Zr6Ta3IrRh2 in Cmmm
functional: PET-MAD-S 1.6 (machine-learned potential)
average volume per atom: 19.0 A^3/atom

indium aluminum nitride In3AlN4 in R3m
functional: PET-OMAD-S (machine-learned potential)
average volume per atom: 14.2 A^3/atom

intermetallic PtMn in P4/mmm
functional: rev-vdW-DF2+SOC
maximum absolute local orbital moment: 0.037 μ_B

Al2 In4 N1 Sb5 in Pm
functional: HSEsol
average volume per atom: 28.3 A^3/atom

Cu1 Ga2 Li1 S2 Se2 in C2, under biaxial strain of -1.2% in the (010) plane
functional: HSE
longest Ga bond length in the first coordination shell: 2.404 angstrom
ε_⊥ (normal to the (010) plane): 1.333 %

cadmium mercury zinc selenide CdHg2Zn2Se5 in I-4m2, under biaxial strain of -1% in the (001) plane
functional: r²SCAN+SOC
average volume per atom: 26.2 A^3/atom

intermetallic ZrNbWPd in Immm, -2% strain applied along the [010] axis
functional: r²SCAN
average volume per atom: 17.2 A^3/atom

GeO2 in Ima2, -2% uniaxial strain along [100]
functional: r²SCAN
remark: doubtful: two programs disagree under PBEsol
unit cell dimension a: 10.68 angstrom
mean nearest-neighbor separation: 1.735 angstrom
minimum first-shell distance around Ge: 1.726 angstrom
longest Ge bond length in the first coordination shell: 1.751 angstrom